Computed values

According to r²SCAN on HSE06 geometries, O on N's site next to Si on Al's site in wurtzite AlN (space group P63mc) (charge +1, spin 1/2, about Cs symmetry, nucleus: N with 1 Si at 1.78 Å and 3 Al at 1.92 to 1.95 Å, 1.78 Å from the atom with the most spin, mean of 2 alike) (remark: this charge is never the stable one; in a test radical the isotropic part was over 25% off the all-electron value) has an isotropic ¹⁴N hyperfine coupling a of 25.2 MHz and an axial ¹⁴N hyperfine coupling b (A∥ = a + 2b) of 2.87 MHz.